{"formula": "FeZrF6", "sg": "P-1, No. 2", "xc": "r2SCAN+U", "ρ_calc [g/cm3]": 3.49, "decomposition energy ΔEd (compound minus competing phases) [meV atom⁻¹]": 20}
{"formula": "B4C", "sg": "Cm, No. 8", "case": "Co in an interstitial position (Co(i))", "xc": "the study of a defect (r2SCAN, against HSE06's band edges)", "E_f(defect) at EF = (EV + EC)/2 for the most favorable chemical potentials [eV]": 3.74, "interstitial formation energy at mid-gap (elemental reference) [eV]": 3.32}